Computed values

Zr diffusion along the Cu(111)/N-terminated TiN(111) coincidence interface, 4:3 surface unit cells, twist angle 30°, in-plane strain in TiN of -2.4% and -2.4% by r²SCAN (remark: this method missed its lab check; an idealized interface) => energy of Zr in the substitutional position above its ground-state configuration there 0.19 eV, energy of the Zr_Cu–V_Cu pair relative to the most stable Zr state there 0.00 eV